PET-OMat-S (machine-learned potential) gives NiAgCu3 [R3m] a lowest optical phonon at the zone centre (negative if imaginary) of 57.62 cm⁻¹.
DFT (r2SCAN) predicts that trigonal CoAuCu4Sn6 [#164] has a lowest optical phonon at the zone centre (negative if imaginary) of 45.94 cm⁻¹.
PET-OMat-S (machine-learned potential) gives YScCu2 [P4/mmm] a lowest optical phonon at the zone centre (negative if imaginary) of 100.9 cm⁻¹.
DFT-PBEsol gives monoclinic Rb2Se5 [#12] a lowest optical phonon at the zone centre (negative if imaginary) of 41.10 cm⁻¹.